Computed values

Within r2SCAN, CuPd2Se2 [Ibam] is found to have an absorption cross section per unit volume of a small sphere in water from 400 to 700 nm of 23 μm²/μm³ and an absorption cross section per unit volume of a small sphere in water from 700 to 1350 nm of 6.2 μm²/μm³.